## bare Ru(0001), surface Ru atom (bonded to 9 Ru, and to F of the adsorbate; level with the adsorbate-free surface's top heavy atom; one of 3 alike) beside adsorbed atomic F, coverage 0.99 per nm²
r2SCAN+rVV10 results
minimum bond distance r_min(Ru–Ru): 2.58 Å
Ru-Ru bond length (max): 2.73 Å
Ru–F bond length to the adsorbate: 2.26 Å